Calculated properties

GGA-PBEsol predicts that the (101) surface of Ba4SnP in P4/mmm, no. 123 (13.7 Å film) has a DOS near E_F (about ±0.2 eV) of 0.664 states/eV per atom. HSE06 hybrid DFT predicts that PdNiCu in I4mm, no. 107 (remark: doubtful: the cells may be in different spin or electronic states, so their differences needn't come from the stated change) has a DOS near E_F (about ±0.2 eV) of 0.385 states/eV per atom, a DOS spin polarization near E_F of -46.17 % and a max. atomic spin moment m_s of 1.203 μB. r2SCAN meta-GGA gives the (110) surface of ScZrRuGa in P4mm, no. 99 (11.5 Å film) a DOS near E_F (about ±0.2 eV) of 0.618 states/eV per atom. rMS-RPBEl gives the (110) surface of Co2CuAl2 in I4/mmm (8.0 Å film) a DOS near E_F (about ±0.2 eV) of 0.525 states/eV per atom, a DOS spin polarization near E_F of -23.38 % and a max. atomic spin moment m_s of 1.508 μB. r2SCAN meta-GGA predicts that the (010) surface of Al2Cu in P21/m, no. 11 (7.0 Å film) (remark: doubtful) has a DOS near E_F (about ±0.2 eV) of 0.279 states/eV per atom. r2SCAN meta-GGA predicts that Ta2Pd in P4/nmm, no. 129 has a DOS near E_F (about ±0.2 eV) of 0.784 states/eV per atom. SG4 predicts that a (10-10) film of YZn2Ga (about 7 Å thick (on the ordered crystal's own axes)) (remark: doubtful) has a DOS near E_F (about ±0.2 eV) of 0.497 states/eV per atom. r2SCAN meta-GGA gives a (11-20) film of SrPtAs (about 11 Å thick (on the ordered crystal's own axes)) a DOS near E_F (about ±0.2 eV) of 0.429 states/eV per atom. HSE12s+SOC predicts that Li2MgIn in Fm-3m, no. 225 has a DOS near E_F (about ±0.2 eV) of 0.274 states/eV per atom and an average electron speed at the Fermi level of 10.87 10⁵ m/s. r2SCAN meta-GGA gives HoIn3 in Pm-3m, no. 221 (remark: doubtful: the average over energy may be far from the value at the Fermi level itself, and can even change the other way) a DOS near E_F (about ±0.2 eV) of 1.397 states/eV per atom. HSE06 hybrid DFT gives the (001) surface of CaInF6 in Fm-3m, no. 225 (4.3 Å film) a DOS near E_F (about ±0.2 eV) of 0.678 states/eV per atom. HISS+SOC predicts that the (110) surface of Zr4AgZn in P4/mmm, no. 123 (9.2 Å film) has a DOS near E_F (about ±0.2 eV) of 0.773 states/eV per atom. GGA-PBEsol predicts that Nb3Au in P4/mmm, no. 123 has a DOS near E_F (about ±0.2 eV) of 0.952 states/eV per atom and an average electron speed at the Fermi level of 3.630 10⁵ m/s. r2SCAN meta-GGA predicts that the (100) surface of MnNi3 in I4/mmm, no. 139 (3.5 Å film) has a DOS near E_F (about ±0.2 eV) of 0.943 states/eV per atom, a DOS spin polarization near E_F of -73.69 % and a max. atomic spin moment m_s of 4.143 μB. rVV10 gives a sheet of IrSnSe4 in C2/m (4 layers) a DOS near E_F (about ±0.2 eV) of 0.646 states/eV per atom. r2SCAN meta-GGA predicts that the (110) surface of Sc2TiZn3 in P4/mmm, no. 123 (6.9 Å film) has a DOS near E_F (about ±0.2 eV) of 1.093 states/eV per atom. DFT-LDA gives the (101) surface of Au4Cu in I4/mmm, no. 139 (8.5 Å film) a DOS near E_F (about ±0.2 eV) of 0.302 states/eV per atom. DFT-LDA gives the (11-20) surface of YNi2CuGa4 in R-3m (8.1 Å film) (remark: doubtful) a DOS near E_F (about ±0.2 eV) of 0.455 states/eV per atom. HSE06 hybrid DFT gives the (010) surface of Pt4Pd3 in Immm, no. 71 (3.9 Å film) a DOS near E_F (about ±0.2 eV) of 1.071 states/eV per atom. r2SCAN meta-GGA gives the (010) surface of Hf3BSe3 in P21/m, no. 11 (7.1 Å film) a DOS near E_F (about ±0.2 eV) of 0.210 states/eV per atom. r2SCAN meta-GGA gives the (100) surface of Ti2NiAl in I4/mmm, no. 139 (8.2 Å film) a DOS near E_F (about ±0.2 eV) of 0.917 states/eV per atom. HISS+SOC predicts that Y2Pt4InGa in P-3m1, no. 164 has a DOS near E_F (about ±0.2 eV) of 0.443 states/eV per atom. GGA-PBEsol predicts that the (11-20) surface of TiMoC in R3m, no. 160 (9.1 Å film) (remark: doubtful: the cells may differ in a second way, such as a distortion that only some of them made, so their differences needn't come from the stated change) has a DOS near E_F (about ±0.2 eV) of 0.812 states/eV per atom. GGA-PBEsol gives the (100) surface of SrAu2ZnSn in I-4m2, no. 119 (8.8 Å film) a DOS near E_F (about ±0.2 eV) of 0.458 states/eV per atom. HSE06 hybrid DFT predicts that the (110) surface of Hf5MnRh4 in P4/mmm, no. 123 (6.8 Å film) (remark: doubtful) has a DOS near E_F (about ±0.2 eV) of 0.469 states/eV per atom and a DOS spin polarization near E_F of -8.39 %. GGA-PBEsol predicts that the (100) surface of CaZn2AlSi in I-4m2, no. 119 (8.0 Å film) (remark: doubtful) has a DOS near E_F (about ±0.2 eV) of 0.380 states/eV per atom. HSE06 hybrid DFT gives the (0001) surface of Pd3AuSn2Sb6 in R-3, no. 148 (3.8 Å film) a DOS near E_F (about ±0.2 eV) of 0.260 states/eV per atom. r2SCAN+SOC gives the (010) surface of Y2RhSn in P21/m, no. 11 (5.8 Å film) a DOS near E_F (about ±0.2 eV) of 0.597 states/eV per atom. HSE12 predicts that the (001) surface of RhPtPd4 in C2/m (12.6 Å film) has a DOS near E_F (about ±0.2 eV) of 0.840 states/eV per atom. HSE06 hybrid DFT gives Co2AlSi in Fm-3m a DOS near E_F (about ±0.2 eV) of 0.198 states/eV per atom, a DOS spin polarization near E_F of 26.66 % and a max. atomic spin moment m_s of 0.930 μB. GGA-PBEsol predicts that the (010) surface of Ni2GaP in P21/c, no. 14 (8.4 Å film) has a DOS near E_F (about ±0.2 eV) of 0.564 states/eV per atom. r2SCAN meta-GGA predicts that the (110) surface of Y5InSe4 in I4/m, no. 87 (12.9 Å film) has a DOS near E_F (about ±0.2 eV) of 0.362 states/eV per atom.